First-principles data

[DFT-r2SCAN] CoGeF8 in Imm2, element: Li: calculated band gap after filling with lithium = 1.29 eV
[r2SCAN+U] Co2CrVO8 in Cm, element: Li: calculated band gap after filling with lithium = 1.41 eV
[r2SCAN+U] wolframite-type iron orthoniobate: calculated band gap after filling with lithium = 2.21 eV
[r2SCAN+U] CuMnTeO6 in C2, element: Li: calculated band gap after filling with lithium = 0.75 eV
[r2SCAN+U] CoF4 (cobalt tetrafluoride) in I4_1md, element: Li: calculated band gap after filling with lithium = 1.76 eV
[r2SCAN+U] VO(AsO4) (vanadyl arsenate) in P4/n, element: Li: calculated band gap after filling with lithium = 1.69 eV